Calculated properties

Calculations on HfZrAgAu (No. 99) with DFT (r2SCAN) yield a R at λ = 450 nm of 60 %, a R at λ = 550 nm of 55 %, a R at λ = 633 nm of 50 % and a R at λ = 650 nm of 50 %.
Calculations on Pd8Ga2Sb (No. 12) with DFT (r2SCAN) yield a R at λ = 450 nm of 49 %, a R at λ = 550 nm of 55 %, a R at λ = 633 nm of 58 % and a R at λ = 650 nm of 59 %.
Calculations on NbPtAu (No. 63) with DFT (r2SCAN) yield a R at λ = 450 nm of 53 %, a R at λ = 550 nm of 60 %, a R at λ = 633 nm of 63 % and a R at λ = 650 nm of 63 %.
With DFT (r2SCAN), we obtain for V3Mo2Ru (Cmmm) a R at λ = 450 nm of 58 %, a R at λ = 550 nm of 60 %, a R at λ = 633 nm of 62 % and a R at λ = 650 nm of 62 %.
Calculations on Sc2FeSnC (P4/mmm) with DFT (r2SCAN) yield a R at λ = 450 nm of 44 %, a R at λ = 550 nm of 44 %, a R at λ = 633 nm of 44 % and a R at λ = 650 nm of 45 %.
With DFT (r2SCAN), we obtain for MgTaCo4 (No. 216) a R at λ = 450 nm of 55 %, a R at λ = 550 nm of 55 %, a R at λ = 633 nm of 59 % and a R at λ = 650 nm of 60 %.
With r2SCAN+rVV10, we obtain for In3Te (I4/mmm) a R at λ = 450 nm of 68 %, a R at λ = 550 nm of 70 %, a R at λ = 633 nm of 70 % and a R at λ = 650 nm of 69 %.
Calculations on ordered Pd2Sb0.5As0.5 (No. 36) with DFT (r2SCAN) yield a R at λ = 450 nm of 55 %, a R at λ = 550 nm of 56 %, a R at λ = 633 nm of 60 % and a R at λ = 650 nm of 60 %.
With DFT (r2SCAN), we obtain for Mg8RuPd2 (No. 71) a R at λ = 450 nm of 58 %, a R at λ = 550 nm of 65 %, a R at λ = 633 nm of 61 % and a R at λ = 650 nm of 61 %.
With DFT (r2SCAN), we obtain for Y4GaAsS2 (No. 10) a R at λ = 450 nm of 31 %, a R at λ = 550 nm of 34 %, a R at λ = 633 nm of 36 % and a R at λ = 650 nm of 36 %.
Calculations on SrLaB12 (No. 225) with DFT (r2SCAN) yield a R at λ = 450 nm of 29 %, a R at λ = 550 nm of 27 %, a R at λ = 633 nm of 18 % and a R at λ = 650 nm of 16 %.
Calculations on NbNiB2 (No. 62) with DFT (r2SCAN) yield a R at λ = 450 nm of 47 %, a R at λ = 550 nm of 49 %, a R at λ = 633 nm of 49 % and a R at λ = 650 nm of 50 %.
Calculations on Mg4Rh2Bi5 (No. 10) with DFT (r2SCAN) yield a R at λ = 450 nm of 59 %, a R at λ = 550 nm of 68 %, a R at λ = 633 nm of 71 % and a R at λ = 650 nm of 72 %.
Calculations on Sc2Ir3Zn (No. 164) with DFT (r2SCAN) yield a R at λ = 450 nm of 43 %, a R at λ = 550 nm of 52 %, a R at λ = 633 nm of 57 % and a R at λ = 650 nm of 59 %.
Calculations on ScRhIn (No. 63) with DFT (r2SCAN) yield a R at λ = 450 nm of 47 %, a R at λ = 550 nm of 49 %, a R at λ = 633 nm of 54 % and a R at λ = 650 nm of 55 %.
With DFT (r2SCAN), we obtain for Mg5WIr6 (No. 71) a R at λ = 450 nm of 53 %, a R at λ = 550 nm of 54 %, a R at λ = 633 nm of 53 % and a R at λ = 650 nm of 53 %.
Calculations on SmCu2In (No. 225) with DFT (r2SCAN) yield a R at λ = 450 nm of 44 %, a R at λ = 550 nm of 53 %, a R at λ = 633 nm of 47 % and a R at λ = 650 nm of 45 %.
Calculations on NbV2C2 (No. 166) with DFT (r2SCAN) yield a R at λ = 450 nm of 53 %, a R at λ = 550 nm of 54 %, a R at λ = 633 nm of 56 % and a R at λ = 650 nm of 56 %.
Calculations on Hf6NbBi2 (No. 189) with DFT (r2SCAN) yield a R at λ = 450 nm of 51 %, a R at λ = 550 nm of 52 %, a R at λ = 633 nm of 57 % and a R at λ = 650 nm of 56 %.
Calculations on MgZr3N (No. 12) with DFT (r2SCAN) yield a R at λ = 450 nm of 51 %, a R at λ = 550 nm of 53 %, a R at λ = 633 nm of 54 % and a R at λ = 650 nm of 54 %.
With DFT (r2SCAN), we obtain for RaRh4O8 (No. 166) a R at λ = 450 nm of 27 %, a R at λ = 550 nm of 19 %, a R at λ = 633 nm of 14 % and a R at λ = 650 nm of 14 %.
Calculations on ZrOs (Pm-3m) with DFT (r2SCAN) yield a R at λ = 450 nm of 56 %, a R at λ = 550 nm of 56 %, a R at λ = 633 nm of 52 % and a R at λ = 650 nm of 51 %.
Calculations on ErPtGe (No. 62) with DFT (r2SCAN) yield a R at λ = 450 nm of 39 %, a R at λ = 550 nm of 44 %, a R at λ = 633 nm of 43 % and a R at λ = 650 nm of 43 %.
With r2SCAN+rVV10, we obtain for Sr2Sc2Sb2S (No. 139) a R at λ = 450 nm of 38 %, a R at λ = 550 nm of 34 %, a R at λ = 633 nm of 33 % and a R at λ = 650 nm of 32 %.
Calculations on LaGaAl2 (No. 38) with DFT (r2SCAN) yield a R at λ = 450 nm of 60 %, a R at λ = 550 nm of 62 %, a R at λ = 633 nm of 65 % and a R at λ = 650 nm of 65 %.
Calculations on Hf2NiPdCu2Al2 (No. 115) with DFT (r2SCAN) yield a R at λ = 450 nm of 37 %, a R at λ = 550 nm of 41 %, a R at λ = 633 nm of 51 % and a R at λ = 650 nm of 53 %.
With DFT (r2SCAN), we obtain for Zr2MoPt (No. 123) a R at λ = 450 nm of 61 %, a R at λ = 550 nm of 58 %, a R at λ = 633 nm of 56 % and a R at λ = 650 nm of 56 %.
Calculations on Nb5V2Mo4 (No. 12) with DFT (r2SCAN) yield a R at λ = 450 nm of 58 %, a R at λ = 550 nm of 61 %, a R at λ = 633 nm of 61 % and a R at λ = 650 nm of 62 %.
Calculations on TiGeSi (Fdd2) with DFT (r2SCAN) yield a R at λ = 450 nm of 49 %, a R at λ = 550 nm of 50 %, a R at λ = 633 nm of 51 % and a R at λ = 650 nm of 51 %.
With DFT (r2SCAN), we obtain for Ta4BTe5 (No. 12) a R at λ = 450 nm of 39 %, a R at λ = 550 nm of 39 %, a R at λ = 633 nm of 42 % and a R at λ = 650 nm of 42 %.
With DFT (r2SCAN), we obtain for Sr2Cu3AuGe4 (P-4m2) a R at λ = 450 nm of 27 %, a R at λ = 550 nm of 57 %, a R at λ = 633 nm of 66 % and a R at λ = 650 nm of 68 %.
Calculations on L10 CoPd with DFT (r2SCAN) yield a R at λ = 450 nm of 61 %, a R at λ = 550 nm of 66 %, a R at λ = 633 nm of 69 % and a R at λ = 650 nm of 69 %.